DFT results

At the DFT (LDA) level, SO2 [P212121] shows a theoretical min. direct gap of 2.689 eV.
At the QSGW level, CsLiMgTe2 (cesium lithium magnesium telluride) [I-4m2, #119] shows a theoretical min. direct gap of 4.372 eV.
At the DFT-r2SCAN level, ScY2N3 [Immm] shows a theoretical min. direct gap of 0.960 eV.
At the DFT-r2SCAN level, 3R-cuprous aluminate (-2% [0001] uniaxial strain) shows a theoretical min. direct gap of 2.912 eV.